At the HSE06 level, the $\mathrm{F_{i}}$–$\mathrm{H_{i}}$ complex in fluorite CaF$_{2}$ shows a magnetic moment (q = +1) of 1 μ_B, a magnetic moment (q = 0) of 0 μ_B and a magnetic moment (q = -2) of 0 μ_B.
According to r2SCAN+rVV10, SrGaAlTe$_{4}$(210) surface [P4/nbm] (top layer Te, then Te, Te, SrGaAl and Te, from the bulk band edges) has an ionization potential of 5.61 eV.